DFT results

formula & symmetry & case & method & remark & result & experiment \\
\hline
In$_{2}$Ga$_{2}$TeSe$_{5}$ & No. 8 & - & PBEsol+D3(BJ) & doubtful: it includes the strain energy of another functional's geometry & formation energy -0.5 eV/atom & - \\
Cu$_{2}$HgGeS$_{2}$Te$_{2}$ & No. 5 & - & PET-OMat-S (machine-learned potential) & - & lowest optical phonon at the zone centre (negative if imaginary) 37.66 cm⁻¹ & - \\
MgZn4Te2Se3 & P1 & - & PBEsol & - & volume 25 Å³/atom & - \\
V$_{3}$W$_{5}$ & No. 229 & in the Ta$_{3}$W$_{5}$ lattice & HSE06 & - & calculated band gap 0.0 eV & - \\
NaTe & R3m & - & M06-2X & - & calculated smallest direct gap 3.245 eV & - \\
NbVN2 & P3m1 & on the lattice of NbAlN2 & HISS+SOC & - & density of states within about 0.2 eV of the Fermi level 0.225 states/eV per atom; mean Fermi velocity 5.201 10⁵ m/s & - \\
CsKCd2Cl4Br2 & I4/mmm & - & PBEsol & - & mean electron effective mass 0.21 m_e & - \\
V2Mn3Al & Cmmm & +0.8% uniaxial strain along [100] & r²SCAN & doubtful & volume 14 Å³/atom & - \\
vanadium dioxide(R) & - & - & PBEsol & - & lowest optical phonon at the zone centre (negative if imaginary) -245.2 cm⁻¹ & - \\
Ti$_{2}$SiC & No. 123 & - & AM05 & - & calculated band gap 0.0 eV & - \\
tetragonal SrC2 & I4/mmm & -4.5% biaxial strain in the (001) plane & HSE06 & - & strain normal to the (001) plane 0.857 % & - \\
rock-salt InP & Fm-3m & -1.5% uniaxial strain along [111] & HSE06 & - & calculated band gap 0.0 eV & InP (F-43m): band gap 1.3 eV (p-type) \\
Al2In & C2/m & - & HSE06 & - & density of states within about 0.2 eV of the Fermi level 0.367 states/eV per atom & - \\
YHBrI & P63mc & +2% uniaxial strain along [0001] & HSE06+D3 & - & calculated smallest direct gap 4.288 eV; energy relative to the unstrained cell 0.346 meV/atom; uniaxial stress, positive in tension 0.283 GPa & - \\
LiZrPdAl & F-43m & - & PET-MAD-S 1.6+D3(BJ) (machine-learned potential) & - & volume 16 Å³/atom & - \\
SrPb$_{2}$Br$_{5}$Cl & No. 8 & - & PBEsol & - & shear modulus (Hill average) 5.38 GPa; Young's modulus (Hill average) 13.90 GPa; Poisson's ratio (Hill average) 0.292; longitudinal speed of sound in a polycrystal 1.885 km/s; transverse speed of sound in a polycrystal 1.021 km/s & - \\